{"compound": "orthorhombic Sn₈AuPd", "space_group": "C222", "system": "-1.5% isotropic strain within the (100) plane", "method": "PET-OMAD-S (machine-learned potential)", "strain energy per atom [meV atom⁻¹]": 2.890, "mean biaxial stress (tension positive) [GPa]": -1.340}
{"compound": "trigonal TeSe", "space_group": "P3₂21", "system": "-1.6% isotropic strain within the (0001) plane", "method": "DFT (LDA)", "strain energy per atom [meV atom⁻¹]": 2.325, "mean biaxial stress (tension positive) [GPa]": -0.880}
{"compound": "tetragonal Ta₂CaO₆", "space_group": "P4₂/mnm", "system": "+0.8% isotropic strain within the (100) plane", "method": "CHGNet 0.3.0 (machine-learned potential)", "strain energy per atom [meV atom⁻¹]": 1.041, "mean biaxial stress (tension positive) [GPa]": 1.614}
{"compound": "Sb₂S₃", "system": "2D sheet, ε_biax = -0.5% in plane", "method": "DFT (PBEsol)", "strain energy per atom [meV atom⁻¹]": 0.443, "average in-plane stress σ2D (+ tensile, − compressive) [N/m]": -0.527}
{"compound": "trigonal Ge₂Sb₂Te₅", "system": "-1.6% isotropic strain within the (0001) plane", "method": "rVV10", "strain energy per atom [meV atom⁻¹]": 3.866, "mean biaxial stress (tension positive) [GPa]": -1.243}
{"compound": "GaCsS₂-mC16", "system": "-1.2% isotropic strain within the (001) plane", "method": "DFT (PBE)", "strain energy per atom [meV atom⁻¹]": 1.020, "mean biaxial stress (tension positive) [GPa]": -0.280}
{"compound": "cubic perovskite MnRbF₃", "system": "+2% uniaxial deformation along [110]", "method": "CHGNet 0.3.0 (machine-learned potential)", "strain energy per atom [meV atom⁻¹]": 1.190, "uniaxial stress σ (positive in tension) [GPa]": 1.157}
{"compound": "trigonal Al₂GaAs₃", "space_group": "P3m1", "system": "-1% isotropic strain within the (112̄0) plane", "method": "PET-OMAD-S (machine-learned potential)", "strain energy per atom [meV atom⁻¹]": 1.987, "mean biaxial stress (tension positive) [GPa]": -1.394}
{"compound": "orthorhombic WMo₃S₈", "space_group": "Imm2", "system": "ε_biax = +2% in the (010) plane, all other strains zero", "method": "r²SCAN+D3(BJ)", "strain energy per atom [meV atom⁻¹]": 12.40, "mean biaxial stress (tension positive) [GPa]": 5.563}
{"compound": "orthorhombic TiHfGe₂", "space_group": "Pmma", "system": "+0.75% isotropic strain within the (001) plane", "method": "MACE-MPA-0 (machine-learned potential)", "strain energy per atom [meV atom⁻¹]": 1.657, "mean biaxial stress (tension positive) [GPa]": 1.962}
{"compound": "monoclinic CoLiF₄", "space_group": "P2₁/c", "system": "+2% uniaxial deformation along [010]", "method": "SevenNet-l3i5 (machine-learned potential)", "strain energy per atom [meV atom⁻¹]": 0.408, "uniaxial stress σ (positive in tension) [GPa]": 0.590}
{"compound": "rock-salt CdTe", "space_group": "Fm-3m", "system": "+1% biaxial strain in the (001) plane, other dimensions held", "method": "DFT (LDA)", "remark": "doubtful: it includes the strain energy of another functional's geometry", "strain energy per atom [meV atom⁻¹]": 7.517}
{"compound": "orthorhombic Sn₄CuAg₁₁", "space_group": "Fmm2", "system": "-3% isotropic strain within the (010) plane", "method": "PET-OMAD-S (machine-learned potential)", "strain energy per atom [meV atom⁻¹]": 10.30, "mean biaxial stress (tension positive) [GPa]": -2.934}
{"compound": "calcite CaCO₃", "system": "under +0.75% shear between [11̄00] and [0001]", "method": "LAK", "strain energy per atom [meV atom⁻¹]": 0.093, "shearing stress [GPa]": 0.325}
{"compound": "trigonal PbSiGe₂", "space_group": "P3m1", "system": "-0.75% uniaxial deformation along [0001]", "method": "SevenNet-0 (machine-learned potential)", "strain energy per atom [meV atom⁻¹]": 0.181, "uniaxial stress σ (positive in tension) [GPa]": -0.271}
{"compound": "rutile-type ZrO2", "space_group": "P42/mnm", "system": "+2.4% biaxial strain in the (100) plane", "method": "DFT (PBE)", "strain energy per atom [meV atom⁻¹]": 12.69, "mean biaxial stress (tension positive) [GPa]": 6.547}
{"compound": "tetragonal AlSc₄YN₆", "space_group": "P4mm", "system": "-2% isotropic strain within the (001) plane", "method": "DFT (PBEsol)", "strain energy per atom [meV atom⁻¹]": 11.48, "mean biaxial stress (tension positive) [GPa]": -8.069}
{"compound": "2H-SnS2", "space_group": "P-3m1", "system": "+1% uniaxial strain along [1-100]", "method": "PBE+D3(BJ)", "strain energy per atom [meV atom⁻¹]": 0.755, "uniaxial stress σ (positive in tension) [GPa]": 1.117}
{"compound": "tetragonal TiZrBa₂O₆", "space_group": "P4/mmm", "system": "+2% uniaxial deformation along [110]", "method": "rigid-ion Morse (force field)", "strain energy per atom [meV atom⁻¹]": 3.262, "uniaxial stress σ (positive in tension) [GPa]": 3.677}
{"compound": "cubic Ca₂KRbF₆", "space_group": "Fm3̄m", "system": "+1% uniaxial deformation along [001]", "method": "DFT (PBE)", "strain energy per atom [meV atom⁻¹]": 0.699, "uniaxial stress σ (positive in tension) [GPa]": 0.927}
{"compound": "Ba2TiTaO6", "space_group": "P4/mmm", "system": "+0.5% biaxial strain in the (001) plane", "method": "MACE-MPA-0 (machine-learned potential)", "strain energy per atom [meV atom⁻¹]": 0.664, "mean biaxial stress (tension positive) [GPa]": 1.527}
{"compound": "tetragonal Sc₂YLaO₆", "space_group": "I4̄2m", "system": "ε_biax = +1.5% in the (110) plane, all other strains zero", "method": "MACE-MPA-0 (machine-learned potential)", "strain energy per atom [meV atom⁻¹]": 7.605, "mean biaxial stress (tension positive) [GPa]": 6.005}
{"compound": "BiCl₃", "system": "2D sheet, uniaxial strain of +1.6% in the sheet plane, transverse to the shortest primitive vector", "method": "PET-MAD-S 1.6+D3(BJ) (machine-learned potential)", "strain energy per atom [meV atom⁻¹]": 0.280, "uniaxial stress as force per unit width (positive for tension) [N/m]": 0.121}
{"compound": "monoclinic AlMn₂Sb", "space_group": "P2₁", "system": "-1.6% isotropic strain within the (100) plane", "method": "PET-OMat-S (machine-learned potential)", "strain energy per atom [meV atom⁻¹]": 4.882, "mean biaxial stress (tension positive) [GPa]": -3.200}